formula & method & result \\
\hline
rhombohedral ZnGeO3 (0001)/t-ZrO2 (001) interface & r²SCAN+rVV10 with HSE06 band edges & barrier height for holes going from ZnGeO3 to ZrO2 1.13 eV; barrier height for electrons going from ZrO2 to ZnGeO3 -0.100 eV \\
P21/m HfSe3(001) on P4/nmm WO3(001) & r²SCAN+rVV10 with HSE06 band edges & barrier height for holes going from HfSe3 to WO3 1.88 eV; barrier height for electrons going from WO3 to HfSe3 1.04 eV \\